Computed values

## hexagonal Pt2PTe2 [P6_3/mmc]
r2SCAN+rVV10 results
nearest neighbours (Pt–P): 2.62 Å
nearest neighbours (Pt–Te): 2.64 Å

## monoclinic In3Ni2Ba2 [C2/m]
r2SCAN meta-GGA results
nearest neighbours (Ni–In): 2.64 Å
nearest neighbours (Ba–Ni): 3.17 Å

## orthorhombic W2Nb2Ta [Cmcm]
r2SCAN meta-GGA results
nearest neighbours (Nb–W): 2.77 Å
nearest neighbours (Ta–W): 2.77 Å

## triclinic CoLi2Rb2O4 [P-1]
r2SCAN+U results
nearest neighbours (Co–O): 1.76 Å
nearest neighbours (Li–O): 1.88 Å
nearest neighbours (Rb–O): 2.79 Å